Simulation summary

Tl2Hg2PdCl8 in C2/m by r²SCAN+rVV10 => Tl-s weight at the VB edge 4 %
K3TlBr4 in Pm-3m by r²SCAN+rVV10 => Tl-s weight at the VB edge 36 %
TlCl2 in I41/a by r²SCAN+rVV10 => Tl-s weight at the VB edge 35 %
Tl2HfCl6 in Fm-3m by r²SCAN+rVV10 => Tl-s weight at the VB edge 10 %
TlSiBO4 in R-3 by PBE => Tl-s weight at the VB edge 13 %
Tl3ScCl6 in P21/c by r²SCAN+rVV10 => Tl-s weight at the VB edge 31 %